With HSE06, we obtain for TaNbWZn (space group I4/mmm) an E_f of -0.04 eV per atom. Calculations on Hf6ZnAg5 (space group Cmm2) with LDA (remark: doubtful: it includes the strain energy of another functional's geometry) yield an E_f of -0.13 eV per atom. Calculations on Ba2Bi2O2S3 (space group C2/m) with LDA (remark: doubtful: it includes the strain energy of another functional's geometry) yield an E_f of -1.73 eV per atom. With WC, we obtain for TaWGeSi3 (space group P4mm) an E_f of -0.35 eV per atom. Calculations on LuZrTi4Co6 (space group I4/mmm) with PBEsol yield an E_f of -0.36 eV per atom. With PET-OMAD-S (machine-learned potential), we obtain for Ga2Al2P3Bi (space group P3m1) an E_f of -0.29 eV per atom. Calculations on BeZnPb2Sb3P (space group P1) with SG4 (remark: doubtful: it includes the strain energy of another functional's geometry) yield an E_f of 0.16 eV per atom. Calculations on HfRuGa5 (space group P4/mmm) with WC yield an E_f of -0.40 eV per atom. Calculations on TaAgZn2 (space group P4mm) with HSE06 yield an E_f of 0.05 eV per atom. With r2SCAN, we obtain for InAl2PAs2 (space group P3m1) an E_f of -0.54 eV per atom. Calculations on Mg2Zr2Au2AgZn (space group P-4m2) with r2SCAN yield an E_f of -0.45 eV per atom. Calculations on MgY3N (space group Pm-3m) with WC yield an E_f of -0.89 eV per atom.